r2SCAN gives BiY6S4 (space group Cmcm, no. 63) an imaginary part of the interband dielectric function at 0.5 eV of 66, an imaginary part of the interband dielectric function at 0.75 eV of 48, an imaginary part of the interband dielectric function at 1 eV of 34, an imaginary part of the interband dielectric function at 1.25 eV of 24, an imaginary part of the interband dielectric function at 1.5 eV of 16 and an imaginary part of the interband dielectric function at 2 eV of 8.2.
r²SCAN+U gives ZrCr2Ba3O9 (space group C2, no. 5) an average Bader charge of Ba of 1.57 e, an average Bader charge of Cr of 2.07 e, an average Bader charge of Zr of 2.59 e and an average Bader charge of O of -1.27 e.